DFT results

We ran r2SCAN+rVV10 on YBiIrO5 (P21/c) and found that its heat of formation is -1.97 eV per atom.

We ran DFT-r2SCAN on ScPd2Al (#194) and found that its heat of formation is -0.93 eV per atom.

We ran DFT-r2SCAN on MgPdTe2 (#123) (NSP calculation) and found that its heat of formation is -0.60 eV per atom.

We ran r2SCAN+rVV10 on CoGeNS2 (#62) and found that its heat of formation is -0.30 eV per atom.

When UReO6 (#147) is calculated with DFT-r2SCAN, the heat of formation is -2.47 eV per atom.

We ran r2SCAN+U on NiW2O6 (#136) and found that its heat of formation is -1.96 eV per atom.

We ran r2SCAN+rVV10 on BTe (#164) and found that its heat of formation is 0.14 eV per atom.

When CaNiIn2O5 (Cmcm) is calculated with r2SCAN+U, the heat of formation is -2.07 eV per atom.

We ran r2SCAN+rVV10 on Ga2SiTe5 (P-3m1) and found that its heat of formation is -0.07 eV per atom.

When Mn2GaSi (I4/mmm) is calculated with DFT-r2SCAN, the heat of formation is -0.20 eV per atom.

When Sr3RhO5 (#11) is calculated with DFT-r2SCAN, the heat of formation is -2.33 eV per atom.

When Nb3C3Sb (#160) is calculated with DFT-r2SCAN, the heat of formation is -0.19 eV per atom.

We ran r2SCAN+rVV10 on NbAsS5 (P-1) and found that its heat of formation is -0.57 eV per atom.

We ran DFT-r2SCAN on barium orthoborate (#167) and found that its heat of formation is -3.02 eV per atom.

We ran DFT-r2SCAN on TaNb4Mn4P4 (#87) and found that its heat of formation is -0.79 eV per atom.

When Cu3PdSbSe5 (#19) (NSP calculation) is calculated with r2SCAN+rVV10, the heat of formation is -0.26 eV per atom.

We ran DFT-r2SCAN on Na2CuNiF6 (#14) and found that its heat of formation is -2.46 eV per atom.

We ran DFT-r2SCAN on ZrTi2C (P-3m1) and found that its heat of formation is -0.53 eV per atom.

We ran r2SCAN+U+rVV10 on VSbO4Se (#1) and found that its heat of formation is -1.75 eV per atom.

When Ti2Fe3IrSi2 (#224) is calculated with DFT-r2SCAN, the heat of formation is -0.56 eV per atom.

When Ba2Co6Pt3O14 (#166) is calculated with r2SCAN+U, the heat of formation is -1.29 eV per atom.

We ran r2SCAN+rVV10 on Co2NbTe6 (C2/m) and found that its heat of formation is -0.26 eV per atom.

We ran DFT-r2SCAN on Sc2Ir2B (P4/mbm) and found that its heat of formation is -0.74 eV per atom.

We ran DFT-r2SCAN on Ca2MoCu (#59) and found that its heat of formation is 0.01 eV per atom.